crystal	symmetry	case	functional	remark	ionization energy [eV]
Al$_{2}$Ga$_{2}$AsSb$_{3}$	Cm	(010) slab, slab thickness = 8.5 Å	rMS-RPBEl	-	4.80
Rb2KOCl	Cmcm	(100) surface, 8.2 Å film	HSE06	-	2.38
AlGaSrS$_{4}$	P4/nbm	(101) slab, slab thickness = 9.2 Å	HSE12s+SOC	-	6.76
MoW$_{4}$S$_{6}$Te$_{4}$	-	sulfur-site phosphorus (P$_{\mathrm{S}}$) (site 2 of 6) in a sheet, on 1 of 18 sublattice sites	r²SCAN	doubtful	4.99
Rb$_{4}$OBr$_{2}$	I4/mmm	(100) slab, slab thickness = 8.1 Å	r²SCAN	-	2.16
GaLiK$_{2}$As$_{2}$	Cmce	(110) slab, slab thickness = 14.4 Å	HSE06	-	3.70
PtSn$_{2}$S$_{6}$	C2/m	freestanding sheet, 2 layers thick	r2SCAN+rVV10	-	6.61
SrTeO$_{4}$	C2/c	(001) slab, slab thickness = 4.1 Å	HSE03	-	6.73
Sr2FeNbO6	P21/c	(010) surface, 5.6 Å film	r2SCAN+rVV10	not the ground state	3.83
Cd$_{2}$RbCsP$_{2}$	P-3m1	(11-20) slab, slab thickness = 8.8 Å	HSE06	-	3.77
Hf$_{2}$N$_{2}$Se	Immm	(100) slab, slab thickness = 12.4 Å	HISS	-	4.47
AsP$_{3}$	-	freestanding sheet	r²SCAN	doubtful	6.00
ZnBeS$_{2}$	-	(010) surface slab, ~7 Å thick ({110} of the parent cubic lattice), outermost S replaced by Te	r²SCAN	-	5.39
Ga2SeS	-	sheet	LDA	-	6.10
GaBNP	P3m1	(11-20) slab, slab thickness = 4.8 Å	r²SCAN	-	5.60
NiCdF$_{4}$	-	(010) surface slab, ~10 Å slab cut parallel to the {110} planes of the tetragonal parent structure	HSE06	-	8.50
Ba4P2O	Cmce	(110) surface, 9.7 Å film	r²SCAN	-	2.52
TiNa$_{2}$O$_{3}$	C2/c	(001) slab, slab thickness = 5.0 Å	PBEsol+U	-	4.45
alpha-Ga$_{2}$O$_{3}$	R-3c	(0001) slab, slab thickness = 6.7 Å	GGA-PBEsol	-	7.21
UB2O6	C2/c	sheet, 1 layer	r2SCAN+D3(BJ)	-	8.25
CaGeO$_{3}$	C2/c	(001) slab, slab thickness = 8.0 Å	HSE06	-	6.72
K$_{3}$BAs$_{2}$	C2/c	(110) slab, slab thickness = 6.3 Å	HSE06	-	3.29
SnCu$_{2}$Cl$_{6}$	R3	freestanding sheet, 2 layers thick	r2SCAN+rVV10	doubtful	5.98
GaKPo$_{2}$	I4/mcm	(101) slab, slab thickness = 8.2 Å	MS1	-	4.54